Computed values

LiTcO4 (lithium pertechnetate) in Fd-3m, cubic
functional: r2SCAN
density: 3.49 g/cm³
formation energy ΔEcp relative to the most competing phases: 51 meV per atom
cohesive energy Ec: 4.94 eV/atom

hafnium titanium carbide Hf5Ti2C in P-3m1, trigonal
functional: r2SCAN
density: 11.00 g/cm³
formation energy ΔEcp relative to the most competing phases: 43 meV per atom
cohesive energy Ec: 6.35 eV/atom
electronic DOS g(EF): 0.76 per eV per atom